First-principles data

PBEsol on HSE06 geometries predicts that a substitutional Cd impurity at the Sn site (Cd_Sn) in rutile SnO2 (charge 0, spin 1, about D2h symmetry, nucleus: Sn with 6 O at 2.06 Å, 7.07 Å from the atom with the most spin, mean of 2 alike) (remark: the isotropic part lacks core polarization) has an isotropic ¹¹⁹Sn hyperfine coupling a of 3.57 MHz and an axial ¹¹⁹Sn hyperfine coupling b (A∥ = a + 2b) of -1.94 MHz.